Computed values

1. tetragonal ordered NiZr0.625Ti0.375 (#139): EAM (force field) (remark: doubtful) ΔE_mix vs. I4/mmm NiTi and I4/mmm NiZr -42.21 meV atom⁻¹